Calculated properties

[transition-state theory on optB88-vdW//r2SCAN+rVV10 (no better than guessing on published processes)] clean ruthenium (0001) versus OH-terminated amorphous Al2O3 (7.2 OH/nm²), initial uptake of isopropoxodimethylaluminium after the inhibitor (dimethylamino)trimethylsilane (100 Pa; a full layer wherever it stays), at 10 Pa precursor (remark: r2SCAN+rVV10 missed its lab check on sticking probabilities; first steps on ideal surfaces, not a film's selectivity; one patch of a glass that a learned potential made; the slab has a lower form; this approach missed its lab check on selectivity; uptake on Ru(0001) is rough): log10 of the uptake rate on Ru(0001) over that on Al2O3 (150 °C) = -0.4